With HSE06, we obtain for a Br substitutional on S (Br_S) (next to 3 Sn) in HfSn3S6Se2 [C2/m] (1/12 substitution) a theoretical widest gap near the Fermi level of 0.848 eV and a theoretical gap between filled and empty levels of 0.000 eV.